1. [Fe(C3H5O3)(H2O)4]2+ cation in aqueous media, octahedral, sextet, ligand bound by 1 alcohol O and 1 carboxyl O, protonated at carboxyl O; ligand, in any protonation state: L-lactate: B3LYP-D4/C-PCM with 12 explicit outer waters mean bond length from Fe to the ligand's alcohol O 1.893 Å, average Fe–O(carboxyl) bond length 2.073 Å, average Fe–O distance to the coordinated water molecules 2.084 Å, no. of H-bonds donated to outer H₂O 9, hydrogen-bond number NHB (donor: outer waters, acceptor: solute) 4